DFT results

Calculations on Br substituting for Te (3-fold site) in PtPdTe2S2 [Pm] (1 in 8) with vdW-DF-cx (remark: doubtful: it includes the strain energy of another functional's geometry) yield an energy of substitution of -0.4 eV. With DFT (PBE), we obtain for a Sb$_\text{Te}$ center (site 3 of 4) in MoSe$_{2}$Te$_{2}$W [P3m1, No. 156] (1 in 12) (remark: doubtful: it includes the strain energy of another functional's geometry) an energy of substitution of 1.2 eV. Calculations on a Cl$_\text{C}$ center in CTaV [P3m1, No. 156] (1 in 9) with DFT (PBE) yield an energy of substitution of 3.2 eV. Calculations on a Mg$_\text{Zn}$ center in InGaZnO$_{4}$ (indium gallium zinc oxide) [R3m, No. 160] (1 in 7) with SevenNet-0 (machine-learned potential) yield an energy of substitution of -2.5 eV. With DFT-LDA, we obtain for a Ga$_\text{B}$ center in BSb (boron antimonide) [F$\bar{4}$3m, No. 216] (1 in 27) an energy of substitution of 0.3 eV. Calculations on a Bi$_\text{Sn}$ center in O$_{4}$SiSn [Cmmm, No. 65] (1 in 4) with DFT (r2SCAN) yield an energy of substitution of 4.0 eV. Calculations on O substituting for N in w-BN [P63mc] (1 in 18) with PBEsol+D3(BJ) (remark: doubtful: it includes the strain energy of another functional's geometry) yield an energy of substitution of 3.5 eV. Calculations on Ag substituting for Hg in Cs2HgS2 [P21/c] (1 in 6) with DFT (r2SCAN) (remark: doubtful: it includes the strain energy of another functional's geometry) yield an energy of substitution of 1.3 eV. Calculations on a Pd$_\text{Ni}$ center in Al$_{4}$NiRu$_{3}$ [Im$\bar{3}$m, No. 229] (1 in 4) with DFT-LDA (remark: doubtful: it includes the strain energy of another functional's geometry) yield an energy of substitution of -0.6 eV. With r2SCAN+rVV10, we obtain for N substituting for O (site 1 of 3) in Cd2V2O7 [C2/m] (1 in 21) (remark: doubtful: it includes the strain energy of another functional's geometry) an energy of substitution of 4.8 eV. With PET-OMat-S (machine-learned potential), we obtain for a Sb$_\text{Nb}$ center (site 1 of 2) in N$_{2}$NbTa [Cm, No. 8] (1 in 6) an energy of substitution of 5.3 eV. With DFT (r2SCAN), we obtain for a Nb$_\text{Ti}$ center in HfN$_{3}$TiZr [P3m1, No. 156] (1 in 4) an energy of substitution of 1.4 eV.